## Na2CdSiSe3S (Cm)
PET-OMAD-S (machine-learned potential) results
heat of formation: -0.8 eV atom⁻¹